According to DD-PBE0, an interstitial O2 molecule in amorphous InGaZnO4 of low density (4.75 g/cm³) (at a site beside a void where it rests at charge 0 as a triplet O2 molecule, with O bonded to no metal, and O bonded to no metal) (remark: a learned potential made the glass; not checked against measurements, and a related check on crystals missed; one site in one model) has a (0/-1) charge transition level below the CBM of 1.26 eV.